Q: What does PBE0 give for RbBePO4 [Pna2_1, No. 33]?
A: The formation energy is -2.6 eV/atom.